Calculated properties

N12 predicts that TiAlSi (P3₂12) (remark: without LO-TO splitting) has a highest zone-center phonon of 382 cm⁻¹. MS-B86bl predicts that V₂Mn (I4/mmm) has a volume of 12 Å³ per atom. DFT-LDA predicts that ZnCd3Te4 (P3m1) has a volume of 32 Å³ per atom. r²SCAN predicts that ZrTa₂GaC₂ (P6₃mc) has a formation energy of -0.8 eV per atom.